Pd₂CoIn in #123
functional: MS1
energy of formation: -0.38 eV per atom

LaPd₄Zn in #65
functional: SevenNet-0 (machine-learned potential)
energy of formation: -0.70 eV per atom